Simulation summary

Ti3VO6 (Pm), point defect v_{Ti} (q = 0) (site 2 of 3), 30-atom cell, μ_i = μ_i(pure element) / DFT (PBEsol) (remark: doubtful) / defect formation energy 2.21 eV
ZrNi5Al4 (P4/mmm), point defect V_{Ni} (q = 0) (site 2 of 3), 40-atom cell, μ_i = μ_i(pure element) / r2SCAN meta-GGA / defect formation energy 1.64 eV
Ca3Sc2HfAs6 (C2/m), point defect Hf_{As} (q = 0) (site 2 of 2), 36-atom cell, μ_i = μ_i(pure element) / DFT (PBEsol) / defect formation energy 2.70 eV
CuIn4MnSe8 (R3m), point defect V_{In} (q = 0) (6-fold site), 28-atom cell, μ_i = μ_i(pure element) / DFT-LDA (remark: doubtful: it includes the strain energy of another functional's geometry) / defect formation energy 2.82 eV
LiScNiSi (F-43m), point defect Li_{Si} (q = 0), 32-atom cell, μ_i = μ_i(pure element) / DFT (PBEsol) / defect formation energy 3.43 eV
Ti3ZnCN (P-3m1), point defect B_{i} (q = 0), 48-atom cell, μ_i = μ_i(pure element) / r2SCAN meta-GGA / defect formation energy -0.54 eV
CrAl (Fd-3m), point defect Cr_{Al} (q = 0), 32-atom supercell, Cr-rich conditions / DFT (PBEsol) (remark: doubtful) / defect formation energy 0.00 eV
Cd5ZnSe5Te (Pmm2), point defect V_{Cd} (q = 0) (site 3 of 5), 24-atom cell, μ_i = μ_i(pure element) / rSCAN (remark: doubtful: it includes the strain energy of another functional's geometry) / defect formation energy 2.76 eV
YZr5N6 (C2/m), neutral H interstitial, 36-atom cell, from the pure elements / r2SCAN meta-GGA / defect formation energy 1.27 eV
YMn4Si2 (Cmmm), neutral Y interstitial, 28-atom cell, from the pure elements / DFT (PBEsol) / defect formation energy 6.60 eV
Fe9Co2Pt (P4/mmm), point defect Pt_{Fe} (q = 0) (next to 4 Co and 10 Fe), 24-atom cell, μ_i = μ_i(pure element) / optB88-vdW (remark: doubtful: it includes the strain energy of another functional's geometry) / defect formation energy 0.10 eV
BaSr3Pd (Pm-3m), point defect O_{i} (q = 0), 35-atom cell, μ_i = μ_i(pure element) / r2SCAN meta-GGA / defect formation energy -5.11 eV
ordered Mg0.5Zn0.5TiPd2 (R-3m), point defect V_{Pd} (q = 0) (14-fold site), 32-atom cell, μ_i = μ_i(pure element) / PET-OMat-S (machine-learned potential) / defect formation energy 1.77 eV
K2PdF4 (P4/mmm), neutral F vacancy, 28-atom cell, from the pure elements / DFT (PBEsol) / defect formation energy 4.04 eV
ordered GaTe0.25Se0.75 (Pmn21), point defect V_{Se} (q = 0) (site 1 of 3), 32-atom cell, μ_i = μ_i(pure element) / rVV10 / defect formation energy 2.69 eV
LaNi4Zn2 (I4/mmm), neutral La vacancy, 28-atom cell, from the pure elements / MACE-MPA-0 (machine-learned potential) / defect formation energy 3.57 eV